Ag_Mo in MoSi₂(101̄1) (hexagonal, Si termination, site depth 1.7 Å), Ag relaxes off the site by rev-vdW-DF2 -> Ag z-coordinate relative to the top atoms of the clean slab (positive towards vacuum) -0.27 angstrom, Ag displacement from the ideal lattice site 1.43 angstrom, r(Ag–nearest Si) 2.60 angstrom, r(Ag–nearest Mo) 2.99 angstrom, Bader charge on Ag -0.12 e, maximal displacement magnitude among host atoms 0.45 angstrom